Calculated properties

Crystal, Case, Method, ⁷⁵As NQCC [MHz], Spin density integrated over the atom's Voronoi cell [electrons]
gallium(III) arsenide, "N-Ga pair (N_As–Ga_As), charge -1, spin 1/2, about C1 symmetry, nucleus: As with 4 Ga at 2.44 to 2.59 Å, 3.81 Å from the atom with the most spin", DD-PBE0 on HSE06 geometries, -13.1, 0.042